Q: What does HSE06 give for Cu4W [C2/m]?
A: The density of states within about 0.4 eV of the Fermi energy is 0.343 states/eV per atom.

Task: estimate the PBEsol result for Ni2GdO4 [I41/a].
Answer: density of states within about 0.4 eV of the Fermi energy 0.615 states/eV per atom, spin polarization near the Fermi level -43.04 % and largest atomic spin magnetic moment 6.871 μB

Q: What does HSE06 give for VMo4Ge3 [I4/mcm]?
A: The density of states within about 0.4 eV of the Fermi energy is 0.434 states/eV per atom.

Task: estimate the HSE06 result for the Ta_Pt⁰ defect (next to 6 Se) in a sheet of TaPt3TeSe7 (calculated in a cell of 36 atoms).
Answer: density of states within about 0.4 eV of the Fermi energy 0.034 states/eV per atom

Task: estimate the r2SCAN result for the Ni_Ir defect (site 2 of 3) in Ir4La2MgSi3 [C222] (1-in-12 replacement).
Answer: density of states within about 0.4 eV of the Fermi energy 0.544 states/eV per atom

Q: What does OFR2 give for the Na_Zr defect in Ru3ZrC [Pm-3m] (1-in-8 replacement)?
A: The density of states within about 0.4 eV of the Fermi energy is 0.404 states/eV per atom.

Task: estimate the HSE03 result for the Vac_S⁰ defect in In2CuS2Se2 [C2] (calculated in a cell of 35 atoms).
Answer: density of states within about 0.4 eV of the Fermi energy 0.487 states/eV per atom

Task: estimate the r2SCAN result for the Cu_Al defect (11-fold site) in Al8ZnNi6 [R-3] (1-in-16 replacement).
Answer: density of states within about 0.4 eV of the Fermi energy 0.364 states/eV per atom